We ran r2SCAN+rVV10 on the reaction As-Se + H2O → As-OH + H-Se of one molecule with one As-Se bond in a-As₂Se₃ (lowest value found among bonds of this type) (remark: barely checked against measurements; a learned potential made the glass; probably about 0.2 eV too low, to judge by coupled cluster on molecules; the molecule may have easier ways to react; includes a lasting rearrangement of the glass) and found that its transition-state energy (relative to the free gas and the empty glass) is 0.48 eV.
We ran ωB97M-V//r2SCAN+rVV10 on an inhibitor layer of trimethoxy(propyl)silane (bound by Si(nPr)(OMe)3 + H* → SiC5H13O2* + CH4O) on amorphous WO₃ surface bearing 4.1 OH groups per square nanometer, a model of the native oxide on W metal (lateral cell area: 1.46 nm²) (remark: r2SCAN+rVV10 missed its lab check on layers' densities and losses; one patch of a glass that a learned potential made) and found that its saturation coverage (until sites run out or further molecules gain over 1.0 eV less than the first) is 2.0 molecules per nm².
We ran r2SCAN on r2SCAN+rVV10 geometries on the reaction Zn-O + H2O → Zn-OH + H-O of one molecule with one Zn-O bond in a-InGaZnO₄ (one typical reaction site, bond length 1.89 Å, first shell of the attacked Zn: 4 O, of the leaving O: 2 Ga and 1 Zn at 114° and 128° to the bond) (remark: barely checked against measurements; a learned potential made the glass; other bonds change too; probably about 0.2 eV too low, to judge by coupled cluster on molecules; the search is unsure in glasses with a metal; the attacked bond doesn't fully break) and found that its transition-state energy (relative to the free gas and the empty glass) is 1.39 eV.
We ran PBE0-D3(BJ) on the gas-phase reaction BiH2(NH2) → BiH + NH3 and found that its magnitude of the transition state's imaginary frequency is 1542 cm-1, its Bi-H distance in the transition state (breaking bond) is 1.860 Å, its Bi-N distance in the transition state (breaking bond) is 2.328 Å and its N-H distance in the transition state (forming bond) is 1.505 Å.
When the gas-phase reaction CrO → Cr + O is calculated with a collision-limit estimate on ωB97M(2)//PBE0-D3(BJ) (remark: not checked against measurements), the log10 of an upper bound on the high-pressure rate constant in s⁻¹ (200 °C) is -36.5, the log10 of an upper bound on the high-pressure rate constant in s⁻¹ (300 °C) is -27.5 and the log10 of an upper bound on the high-pressure rate constant in s⁻¹ (400 °C) is -21.2.
When gaseous Si(SiH3)Cl2 (name: dichloro(silyl)silicon) is calculated with ωB97M-V//ωB97X-D3(BJ), the change in the cation's energy on relaxing from the neutral's geometry is -0.98 eV and the change in the anion's energy on relaxing from the neutral's geometry is -0.82 eV.
When the protonolysis reaction MoCl₄ + (CH₃)₂NNH₂ → Mo(CH₃N(CH₃)NH)Cl₃ + HCl in the gas phase is calculated with r2SCAN-D4//ωB97X-D3(BJ) (remark: the same calculation in ωB97M-V missed its lab check on transition metals' reaction enthalpies), the reaction enthalpy at 298 K is -17.2 kJ/mol.
When zinc-blende SiC (3C, F-43m) with 6.25% Bi substitution on the C sublattice (3.0×10²¹ dopants/cm³) (periodically doped with neutral impurities, r2SCAN cell parameters from before doping) is calculated with DFT (r2SCAN) (remark: not checked against measurements), the mean linear lattice strain if the cell were freed is 2.511 %, the linear lattice strain per dopant density is 8.31 Å³ and the calculated change in the band gap from the dopants' lattice strain alone is 0.049 eV.
We ran DFT-PBEsol on SrAu2In2 (Pnma) (r2SCAN structure, axes b < a < c) and found that its ballistic conductance per area (across the (111) plane) is 0.427 ×10¹⁵ S/m².
We ran dielectric-dependent range-separated hybrid r2SCAN on O_ad on free-standing ML 2H-MoSe₂ (remark: a charge is only barely stable) and found that its most stable charge with Fermi level in mid gap is 0.00 e, its highest stable charge is 0.00 e and its lowest stable charge is -1 e.
When the surface reaction Al(CH₂CHCH₂)I₂_ads → AlI₂_ads + CH₂CHCH₂_ads at the Al/Ir-terminated (110) surface of IrAl is calculated with optB88-vdW//rev-vdW-DF2 (remark: the same calculation in rev-vdW-DF2 missed its lab check), the activation barrier from the adsorbed reactant is 0.88 eV and the energy of the transition state relative to the gas-phase reactant is -2.68 eV.
We ran r2SCAN ΔSCF on r2SCAN+rVV10 geometries on a surface O atom (bonded to H and Hf, and to Hf of the adsorbate; level with the adsorbate-free surface's top heavy atom) beside intact adsorbed Hf(NEtMe)4 on hydroxylated monoclinic HfO₂(1̄11) surface (2.3 terminal OH/nm², 2.3 bridging OH/nm²) (θ = 0.76 nm⁻²) (remark: its lab check passed, but had no case like this) and found that its core-level O 1s binding energy (from the vacuum level of the adsorbate-free surface, calibrated to one measured line) is 536.86 eV, its core-level O 1s binding-energy shift (relative to the substrate's own line) is 1.66 eV, its initial-state part of the O 1s shift (relative to the substrate's own line) is 0.77 eV and its final-state (screening) part of the O 1s shift (relative to the substrate's own line) is 0.89 eV.